First-principles data

1. PdSrTe (space group I4$_1$md): PBEsol0 volume 26.3 Å³/atom